First-principles data

substitutional nitrogen (N_O) near the interface in an amorphous Al2O3-on-InGa3Zn2O8 stack, both layers amorphous, 1.2 Å into the amorphous Al2O3 from interface 1, at a site bonded to 2 Al + 1 Ga
functional: HISS
remark: one site in one model; includes a wider rearrangement of the stack; not converged with the cell's size; an unsure charge correction; the same calculation in HSE06 missed its lab check
trap energy ET − EV for the +5/+4 transition, with respect to the a-InGa3Zn2O8 valence band: 1.57 eV
trap energy ET − EV for the +4/+1 transition, with respect to the a-InGa3Zn2O8 valence band: 2.00 eV

substitutional tin (Sn_Ga) near the interface in an amorphous HfO2-on-InGa3Zn2O8 stack, both layers amorphous, 1.2 Å into the amorphous InGa3Zn2O8 from interface 1
functional: DFT-HSE06
remark: one site in one model; one charge is only metastable; the glass itself may hold the carrier; includes a wider rearrangement of the stack; this method missed its lab check
trap energy ET − EV for the +1/-1 transition, with respect to the a-InGa3Zn2O8 valence band: 3.82 eV
trap energy ET − EV for the 0/-1 transition, with respect to the a-InGa3Zn2O8 valence band: 3.03 eV